MnP-type ZrTe(110) surface, 8.3 Å film | r²SCAN | mean nearest-neighbor separation 2.841 angstrom | distance between the top and bottom atomic planes of the slab 8.418 angstrom | minimum distance between any two atoms 2.764 angstrom
Cu2GeSSe2 (Cmc21), (100) surface, 11.5 Å film | HSE | mean nearest-neighbor separation 2.294 angstrom | distance between the top and bottom atomic planes of the slab 9.831 angstrom | minimum distance between any two atoms 2.255 angstrom
In2 Te5 (#12), sheet, 3 layers | HSE06+D3 | mean nearest-neighbor separation 2.803 angstrom | distance between the outermost atomic planes 17.80 angstrom | mean layer spacing 6.882 angstrom
Cu2 Ge1 Te4 Tl2(110) surface (#42), 16.5 Å film | HSE | mean nearest-neighbor separation 2.755 angstrom | distance between the top and bottom atomic planes of the slab 15.75 angstrom | minimum distance between any two atoms 2.556 angstrom
La1 Ni1 Rh1 Sb1 Sn1(100) surface (#129), 6.6 Å film | r²SCAN | mean nearest-neighbor separation 2.677 angstrom | distance between the top and bottom atomic planes of the slab 4.742 angstrom | minimum distance between any two atoms 2.424 angstrom
Fe4Pt2Pd2Ni, (100) film, about 11 Å thick (on the ordered crystal's own axes), with Mn for the outermost Pd | GGA-PBEsol | mean nearest-neighbor separation 2.505 angstrom | distance between the outermost atomic planes 9.460 angstrom | minimum distance d_min from a substitution site to any atom in the rest of the slab 2.571 angstrom
NiBi3 (Pnma), (010) surface, 4.1 Å film | GGA-PBEsol | mean nearest-neighbor separation 2.627 angstrom | distance between the top and bottom atomic planes of the slab 3.341 angstrom | minimum distance between any two atoms 2.577 angstrom
Mn1 Si1 Sm1(100) surface (#129), 5.9 Å film | GGA-PBEsol | mean nearest-neighbor separation 2.534 angstrom | distance between the top and bottom atomic planes of the slab 4.494 angstrom | minimum distance between any two atoms 2.309 angstrom
Pd5 Te2(001) surface (#12), 11.8 Å film | r²SCAN (remark: doubtful: a label or description may not fit the structure that was computed) | mean nearest-neighbor separation 2.713 angstrom | distance between the top and bottom atomic planes of the slab 10.24 angstrom | minimum distance between any two atoms 2.677 angstrom
RbBeF3 (P212121), (001) surface, 18.8 Å film | HSE | mean nearest-neighbor separation 1.784 angstrom | distance between the top and bottom atomic planes of the slab 16.59 angstrom | minimum distance between any two atoms 1.500 angstrom
In4GaPSb4 (Cm), (010) surface, 4.5 Å film | r²SCAN | mean nearest-neighbor separation 2.611 angstrom | distance between the top and bottom atomic planes of the slab 3.127 angstrom | minimum distance between any two atoms 2.496 angstrom
Mg2 N3 Ta1(110) surface (#15), 14.9 Å film | HSE | mean nearest-neighbor separation 1.990 angstrom | distance between the top and bottom atomic planes of the slab 13.81 angstrom | minimum distance between any two atoms 1.861 angstrom